Simulation summary

- FeAs4 in C2/c, no. 15, (001) surface, 20.7 Å film: DFT-r2SCAN (remark: doubtful: it includes the strain energy of another functional's geometry) E_surf 0.73 J m⁻²